DFT results

Crystal & Space group & System & Functional & Remark & Result \\
\hline
A-type Tb2O3 & - & +2% (0001) biaxial strain & DFT (r2SCAN) & - & magnetization M 2.40 μB/atom \\
Y2Al3 & Cmcm & - & DFT (PBEsol) & without LO-TO splitting & highest phonon wavenumber at q = 0 (without LO–TO splitting) 368 cm⁻¹ \\